Computed values

1. TaN(001)/a-HfO₂/TaN(001) stack, Ta atom (bonded to 6 N at 2.18 to 2.29 Å and 2 Ta at 2.75 to 2.80 Å; 2.0 Å into the electrode from the electrode's outer plane) in a stack: PBEsol ΔSCF on r2SCAN geometries (remark: atoms' shifts narrowly missed their lab check; one small model of the interface) Fermi-referenced Ta 4f binding energy of the solid minus the vacuum-referenced value for TaF₅ gas -11.58 eV, Ta 4f core-level shift relative to the mean binding energy inside the electrode -0.24 eV, tantalum 4f binding energy shift excluding final-state screening, measured from the average line inside the electrode -0.30 eV, final-state effect on the tantalum 4f binding energy relative to the average inside the electrode 0.06 eV